Simulation summary

[PBEsol (partly with r2SCAN force constants) + T-matrix and Boltzmann transport] diamond cubic Si (Fd-3m, #227), interstitial silver atom (Ag_i), 1×10²⁰ cm⁻³ of defects in the +1 charge state, neglecting phonon-carrier scattering (remark: the same calculation in r2SCAN missed its lab check on dopants that give free carriers): average phonon-defect scattering rate at 1 THz due to force-constant changes only = 0.039 ns⁻¹, average phonon-defect scattering rate at 1.5 THz due to force-constant changes only = 0.22 ns⁻¹, average phonon-defect scattering rate at 2 THz due to force-constant changes only = 0.87 ns⁻¹, average phonon-defect scattering rate at 3 THz due to force-constant changes only = 37 ns⁻¹, average phonon-defect scattering rate at 4 THz due to force-constant changes only = 40 ns⁻¹, average phonon-defect scattering rate at 6 THz due to force-constant changes only = 69 ns⁻¹
[CCSD(T)//ωB97X-D3(BJ)] gas-phase dissociation dmp → (CH3)2NCH2CH2CH + H, parent molecule: 3-dimethylaminopropyl radical (remark: not checked against measurements; a ground state's spin is unsure): bond cleavage energy at 0 K = 4.60 eV
[rev-vdW-DF2//r2SCAN+rVV10] bare Si(001)-2×1 capped with three atomic layers of Ge, reaction SiH2Cl2(g) → SiH2Cl* + Cl* (dissociative adsorption; the two halves go to facing atoms of two dimer rows) at whichever two nearby dimer atoms give the lowest path (bare Ge and bare Ge), surface cell area 2.36 nm² (remark: not checked against measurements): energy of adsorption before reaction, with negative values for bound states = -0.41 eV, product energy referenced to the separated reactants = -0.90 eV
[HSE06 hybrid DFT] BN (F-43m, #216), substitutional molybdenum on the boron site (Mo_B), each chemical potential set to the energy per atom of the pure element (remark: a hybrid suits this metal reservoir poorly; not checked against measurements): midgap formation energy = 10.35 eV, lowest-formation-energy charge state at midgap = 1 e, defect formation energy of the +2 charge state for EF at the valence band edge = 6.93 eV, defect formation energy of the +1 charge state for EF at the valence band edge = 7.46 eV, defect formation energy of the 0 charge state for EF at the valence band edge = 11.17 eV, defect formation energy of the -1 charge state for EF at the valence band edge = 16.50 eV
[one-shot HSE06 on r2SCAN+rVV10 orbitals and geometries] m-HfO2 (110) slab in vacuum (P21/c, 8 cation layers), double-sided H2O adsorption, 2 per side per 38 Å² cell (remark: this method missed its lab check; sensitive to the arrangement of H; the k-mesh can miss a band edge): IE from the bulk valence band edge (two-face mean) = 6.47 eV
[r2SCAN + transition-state theory] interstitial hydrogen in amorphous indium gallium zinc oxide (In:Ga:Zn = 1:4:1), 174-atom supercell, sample 1 (remark: a learned potential made the glass; the activation energy is too high, to judge by measurements): Arrhenius activation energy of the defect diffusivity (q = +1, 100–400 °C) = 1.19 eV, log10 of the Arrhenius prefactor of the diffusivity in cm²/s for charge +1 between 100 and 400 °C = -2.1
[BEEF-vdW on rescaled rev-vdW-DF2 geometries] single Ti_Si defect 1.9 Å beneath the Si-terminated TaSi2(10-12) surface (remark: the same calculation in rev-vdW-DF2 missed its lab check on pure metals): E_f(Ti_Si) with respect to solid Ti and Si = 1.03 eV, E_segr from a like site at 4.2 Å depth to this site (negative if exothermic) = 0.05 eV
[HISS] 4H-SiC, substitutional beryllium on the silicon site (Be_Si), at a hexagonal (h) Si lattice site, total spin moment 2 μB in the 0 charge state and 1 μB in the -1 charge state (remark: the spin is unsure; this method missed its lab check): (1−/0) defect level above the top of the valence band = 0.56 eV, (1−/0) defect level below the bottom of the conduction band = 3.12 eV [experimental value: SiC (6H, P63mc): defect level above the valence band = 320 meV, or 0.32 eV (for Be, acceptor), defect level above the valence band = 0.6 eV (for Be, acceptor)]
[HSE06 + transition-state theory with a kT/h prefactor] a Si dangling bond (backed by three O) near the interface of SiO2 on the polar faces of 4H-SiC, 4.6 Å into the amorphous SiO2 from interface 1, the Si face, (0001), of 4H-SiC against SiO2, total charge 0, reaction: Si• + HF → Si-F + H (remark: one path at one site in one model; the released atom ends up bonded, not free; an end point may not be fully relaxed; more than one step, with one saddle converged; not checked against measurements): log10(k_rev/s⁻¹) with zero-point energy correction at 125 °C = -37.0, log10(k_rev/s⁻¹) with zero-point energy correction at 400 °C = -16.4
[HSE06 hybrid DFT] cuprite (Cu2O), substitutional tungsten on the copper site (W_Cu): shortest W–O bond length, q = +2 = 1.88 Å, W displacement from the ideal lattice site, charge state +2 = 0.23 Å, shortest W–O bond length, q = +1 = 1.72 Å, W displacement from the ideal lattice site, charge state +1 = 0.33 Å, shortest W–O bond length, q = 0 = 1.73 Å, W displacement from the ideal lattice site, charge state 0 = 0.48 Å
[HISS] oxygen vacancy in amorphous gallium–zinc oxide (Ga:Zn atomic ratio 1:5), sample-averaged value (remark: a learned potential made the glass; not checked against measurements): energy separation EC − ET for the +2/0 transition between the lowest-energy sites of the two charge states = 0.38 eV
[LAK on r2SCAN geometries] InGaZnO4 (amorphous, low density, 4.75 g/cm³), Ga atom (bonded to 4 O at 1.85 to 1.88 Å), sample 5, generated by quenching, no defect introduced (remark: such values missed their lab check; a learned potential made the glass): C_Q (e²qQ/h) of ⁷¹Ga = 5.7 MHz
[scalar-relativistic CCSD(T)] an isolated pair of neutral Ar and Sc atoms, lowest electronic state found, relative to the separate atoms (remark: not checked against measurements): E_int at R = 1.1 Å = 63.08 eV, E_int at R = 1.2 Å = 44.29 eV, E_int at R = 1.3 Å = 31.36 eV, E_int at R = 1.4 Å = 22.28 eV, E_int at R = 1.5 Å = 15.79 eV, E_int at R = 1.6 Å = 11.08 eV
[transition-state theory on rev-vdW-DF2//r2SCAN+rVV10] amorphous Ta2O5 with 4.7 OH/nm², HfCl4 adsorbed on a full inhibitor layer of butylphosphonic acid (bound by BuPO3H2 + OH* → PC4H10O3* + H2O; 4.7 per nm²), A = 1.27 nm², P = 10 Pa (remark: not checked against measurements; one patch of a glass that a learned potential made; the slab has a lower form; with estimated vibrations): base-10 logarithm of the equilibrium fractional coverage of the intact adsorbate at 250 °C, without reactions = -9.3
[r2SCAN with spin–orbit coupling] IrTiGe (Pnma, #62), r²SCAN geometry, b < a < c setting: average Fermi velocity = 2.21 ×10⁵ m/s
[rev-vdW-DF2 on r2SCAN+rVV10 geometries] amorphous Si3N4, one H2 molecule, at one cell's lowest site, centred 2.47 Å from the nearest atom of the undisturbed glass, closest contact H to Si 2.44 Å (remark: not checked against measurements; a learned potential made the glass; for the intact gas, which may also react with the glass): solution energy (relative to the free gas, negative if bound) = 0.02 eV
[harmonic transition-state theory on r2SCAN+rVV10//rev-vdW-DF2] the reaction NH3* → NH2* + H* on Ir(111) (remark: the same calculation in rev-vdW-DF2 missed its lab check on barriers): lg(k_fwd/s⁻¹) at 200 °C = -0.3, lg(k_fwd/s⁻¹) at 300 °C = 2.0, lg(k_fwd/s⁻¹) at 400 °C = 3.6, log₁₀(k_−1/s⁻¹), reverse step, per site with θ = 1 for each reacting adsorbate, T = 300 °C = 4.0, log₁₀ of the surface reaction probability per collision from the gas phase at 300 °C = -1.5
[B2GP-PLYP-D3(BJ)//ωB97X-D3(BJ)] the gas-phase dissociative ionization e⁻ + CrCl3 → CrCl2⁺ + Cl + 2 e⁻ (remark: not checked against measurements): thermodynamic threshold (T = 0 K) = 12.52 eV
[r2SCAN+rVV10//rev-vdW-DF2] HCHO on Co/Si-terminated CoSi(100) (remark: the same calculation in rev-vdW-DF2 missed its lab check; the slab's lower magnetic state isn't used): ΔE_ads (negative for stable adsorption) = -1.71 eV, reaction energy to form it from the gases CH4, H2O and H2 = 0.90 eV
[r2SCAN meta-GGA] silver interstitial in amorphous Na2Si2O5, q = +1, average of the lowest-energy sites of the cells (remark: this method missed its lab check; a learned potential made the glass): shortest interatomic distance from Ag = 2.17 Å
[transition-state theory on rev-vdW-DF2//r2SCAN+rVV10] amorphous WO3 with an OH density of 4.1 nm⁻², as a model of native W oxide, reaction Ru(dmbd)(CO)3 → C9H9O3Ru* + H* (by C-H scission; Ru(dmbd)(CO)3 = tricarbonyl(2,3-dimethylbutadiene)ruthenium), A = 1.46 nm², P = 10 Pa (remark: this method missed its lab check on sticking probabilities; one patch of a glass that a learned potential made; with estimated vibrations): log10 k_fwd (k_fwd in s⁻¹, adsorbed reactant) at 250 °C = -5.4
[binary-encounter-Bethe (BEB) theory on Hartree-Fock orbitals with an ωB97M-V threshold] gaseous GeH2Me2, name: dimethylgermane (remark: not checked against measurements): total electron-impact ionization cross section at 12 eV = 0.189 Å², total electron-impact ionization cross section at 15 eV = 1.25 Å², total electron-impact ionization cross section at 20 eV = 3.73 Å², total electron-impact ionization cross section at 30 eV = 7.17 Å², total electron-impact ionization cross section at 50 eV = 9.72 Å², total electron-impact ionization cross section at 70 eV = 10.1 Å²
[HSE06 on r2SCAN+rVV10 geometries] P21/c monoclinic phase of Hf0.5Zr0.5O2 with Fe dopants at 6.25% of cation sites and charge-neutralizing O vacancies at 1.56% of sites, σ = 0, single SQS configuration, Hf15Zr15Fe2O63 (remark: not checked against measurements): energy relative to the polar orthorhombic Pca2_1 phase = -68.4 meV per formula unit
[r2SCAN meta-GGA] amorphous indium-zinc oxide (1:2 In:Zn), O atom (bonded to 4 Zn at 1.94 to 2.02 Å), sample 2, generated by quenching, no defect introduced (remark: such values missed their lab check; a learned potential made the glass): ¹⁷O quadrupole coupling C_Q (eQV_zz/h) = 2.83 MHz, asymmetry ηQ of the quadrupole coupling tensor = 0.70